r²SCAN+rVV10 run on Ta24Li5Se49 in Cm finished: calculated band gap = 0.00 eV
r²SCAN+rVV10 run on MgCsSiTe3 in P-31m finished: net moment = 0.00 μB/atom
DFT-r2SCAN run on CeBaO3 in Pnma, neutral Ce vacancy (VCe), Ce-rich finished: defect formation energy = 15.11 eV
DFT-r2SCAN run on CuIrB in Fdd2 finished: density = 12.62 g/cm³, energy above competing phases = -40 meV/atom, cohesive energy = 5.95 eV/atom, states at Fermi level = 0.16 per eV per atom